First-principles data

Task: estimate the LAK on r2SCAN geometries result for an O atom (bonded to 2 In and 1 Ga; 3.93 Å from the defect) at interstitial H (charge -1; as H on metal; nearest metals Ga at 1.6 Å, Zn at 2.0 Å, Ga at 2.6 Å, Zn at 3.1 Å and In at 3.2 Å) in low-density a-InGaZnO₄ model with ρ = 5.53 g·cm⁻³ (remark: such values missed their lab check; a learned potential made the glass; usually not the lowest form at this charge).
Answer: ¹⁷O quadrupole coupling C_Q (eQV_zz/h) 4.58 MHz

Task: estimate the scalar-relativistic Hartree-Fock result for the helium–beryllium neutral-atom pair in isolation (lowest electronic state found, unrestricted calculation) (remark: unlike r2SCAN's).
Answer: net number of unpaired electrons at 0.45 Å 2, net number of unpaired electrons at 0.5 Å 2, net number of unpaired electrons at 1 Å 2, net number of unpaired electrons at 1.1 Å 2 and net number of unpaired electrons at 1.2 Å 2